Compound	Symmetry	System	Method	Remark	Result
TaC (tantalum carbide)	Fm3̄m	Cu diffusion by exchange with a vacancy, replacing carbon, with a carbon-site vacancy as its partner	PBEsol on r2SCAN geometries	the same calculation in r2SCAN missed its lab check	activation energy of diffusion at a fixed vacancy concentration 2.82 eV
zinc blende Si₀.₅Ge₀.₅	-	Ga at an interstitial site, chemically ordered alloy, most stable configuration on the diffusion path	r2SCAN	not checked against measurements	relaxation volume (charge +1, Fermi level at the valence band top) 17.8 Å³; relaxation volume (charge +1, Fermi level at the conduction band bottom) 15.0 Å³
Si(100)-(2×1), with one NH2 and one H on each dimer, and every NH2 on the same side of the row	-	etch step (*Si)2(*SiH)Si(NH2) + HF(g) → (*Si)2SiF(NH2) + *SiH2 (HF breaking the Si-Si dimer bond), 1.18 nm² cell	r2SCAN+rVV10	-	zero-point correction to the activation barrier (from the adsorbed state) -0.18 eV; zero-point correction to the transition-state energy (relative to the separated reactants) -0.08 eV; zero-point correction to the adsorption energy before reaction 0.1 eV; zero-point correction to the reaction energy (from the separated reactants to the product) 0.03 eV
adsorbed NH₂ on Mo(110) with preadsorbed Br at 3.6 atoms/nm²	-	simulation cell of 1.12 nm² in the surface plane	rev-vdW-DF2	-	net Bader charge on the adsorbate -0.50 e; work function change on adsorption -0.18 eV; highest harmonic wavenumber of the adsorbate 3402 cm-1
the product complex of the gas-phase protolysis Ni(CH2CHCH2)Cp + CH3OH → Ni(CH2CHCH2)(CH3O) + CpH	-	singlet	PW6B95-D3(BJ)//ωB97X-D3(BJ)	not checked against measurements	enthalpy at 298 K relative to the separated reactants 67.6 kJ/mol
GaS monolayer, free-standing, with one top-side S point vacancy and one Rh atom	-	deposited from above, final relaxed position	r2SCAN+rVV10	-	Bader charge of Rh -0.44 e; Hirshfeld moment of Rh 0.61 μB; net spin moment 1 μB; shortest Rh-Ga distance 2.36 Å
TiN(001)–monoclinic ZrO₂(010)–TiN(001) sandwich structure	-	Zr atom (bonded to 6 O at 1.99 to 2.35 Å and 1 N at 2.62 Å; 2.7 Å into the monoclinic ZrO2(010) from the electrode's outer plane) in a stack	PBEsol ΔSCF on r2SCAN geometries	atoms' shifts narrowly missed their lab check; one small model of the interface; the stack has a lower, rebuilt form; the stack's own moments are left out; a final state screened by an electron from the metal, up to 1 eV under the poorly screened one; the oxide's binding energies are probably too high	difference of the Zr 3d binding energy from that of gaseous ZrF4 (the solid's counted from the Fermi level, and the gas's from the vacuum level) -8.88 eV
HfO₂ (polar orthorhombic, Pca2_1) co-doped with La on 3.12% and Gd on 3.12% of cation sites, with charge-compensating vacancies on 1.56% of the O sublattice	-	fully relaxed (zero stress), one Hf₃₀LaGdO₆₃ SQS realization, single ferroelectric domain, Voigt axes 1 ∥ long lattice vector and 3 ∥ P counted from fluorite	LDA	not checked against measurements	elastic constant C44 91 GPa; elastic constant C55 92 GPa; elastic constant C66 127 GPa
gaseous MgClI	-	name: chloroiodomagnesium	CCSD(T)//ωB97X-D3(BJ)	not checked against measurements	adiabatic ionization energy 9.65 eV; vertical electron affinity 0.51 eV; adiabatic electron affinity 1.18 eV; anion vertical detachment energy 1.90 eV
wurtzite-structure AlN with an overall cation-site La fraction of 16.7% and the dopants placed only in every other basal plane	-	fully relaxed Al₄₀La₈N₄₈ supercell	r2SCAN+rVV10	-	mean Born effective charge of Al (perpendicular to c) 2.62 e; mean Born effective charge of Al (along c) 2.71 e; mean Born effective charge of La (perpendicular to c) 3.89 e; mean Born effective charge of La (along c) 3.70 e; mean Born effective charge of N (perpendicular to c) -2.83 e; mean Born effective charge of N (along c) -2.87 e
amorphous In-Ga-Zn oxide (In:Ga:Zn = 2:1:1)	-	In atom (neighbours O at 2.13, 2.15, 2.21, 2.23, 2.27 and 2.37 Å; nearest metal Zn at 3.08 Å; 4.11 Å from the defect) at an O vacancy (charge +1; the missing O was bonded to 1 In, 1 Ga and 1 Zn; nearest metals Ga at 1.7 Å, In at 1.9 Å, Zn at 2.0 Å, Ga at 3.2 Å and Zn at 3.5 Å)	HSE06 on r2SCAN geometries	not checked against measurements; a learned potential made the glass; this method's Ga and In couplings were 30 to 70% too small in two measured radicals; the isotropic part lacks core polarization; this form is never the stable one in HSE06	isotropic ¹¹⁵In hyperfine coupling 52.7 MHz; principal ¹¹⁵In hyperfine value (smallest in size) 51.6 MHz; principal ¹¹⁵In hyperfine value (middle in size) 51.8 MHz; principal ¹¹⁵In hyperfine value (largest in size) 54.7 MHz
gaseous GeCl2(NEt2)	-	name: dichloro(diethylamido)germanium	binary-encounter-Bethe (BEB) theory on Hartree-Fock orbitals with an ωB97M-V threshold	not checked against measurements; its ionization threshold is unsure	total electron-impact ionization cross section at 70 eV 21.4 Å²; total electron-impact ionization cross section at 100 eV 20.8 Å²; total electron-impact ionization cross section at 200 eV 16.3 Å²; total electron-impact ionization cross section at 500 eV 9.46 Å²; total electron-impact ionization cross section at 1000 eV 5.70 Å²
H occupying one O site in a stack of orthorhombic-phase Hf₀.₅Zr₀.₅O₂ between (111)-oriented TiN electrodes	-	at interface 1, 0.9 Å away from the last atomic plane of the electrode, bonded to 3×Ti and 1×Zr, 6.3×10¹³ cm⁻²	PBEsol	one site in one model; not checked against measurements	formation energy at the electrode's Fermi level (against H2 molecules and O2 molecules) 4.66 eV
beta-Si₃N₄	P6₃/m	vacant N site, N site surrounded by 3 Si atoms averaging 1.74 Å away, m_tot(q = -1) = 0 μB, m_tot(q = -2) = 1 μB, q = -2 not in its ground-state configuration	HSE06	such values missed their lab check	emission width at 0 K (hole capture at charge -2) 0.61 eV
gas-phase ligand-exchange intermediate (reactants TiI₄ + Al(CH₃)₃, products Ti(CH₃)I₃ + Al(CH₃)₂I)	-	singlet, with both the reactant and the product bonds	PBE0-D3(BJ)//ωB97X-D3(BJ)	not checked against measurements	enthalpy at 298 K relative to the separated reactants -31.2 kJ/mol
a free-standing (011) film of 8 cation layers cut from polar orthorhombic (Pca21) ZrO2	-	polar axis c, with 1 × (OH⁻ added on the positive face and H⁺ added on the negative face) per 38 Å² cell	r2SCAN+rVV10	not checked against measurements	mean bond length in cation layer 1 (counted from the polarization's positive face) 2.092 Å; mean bond length in cation layer 2 (counted from the polarization's positive face) 2.143 Å; mean bond length in cation layer 3 (counted from the polarization's positive face) 2.152 Å; mean bond length in cation layer 4 (counted from the polarization's positive face) 2.149 Å; mean bond length in cation layer 5 (counted from the polarization's positive face) 2.147 Å; mean bond length in cation layer 6 (counted from the polarization's positive face) 2.146 Å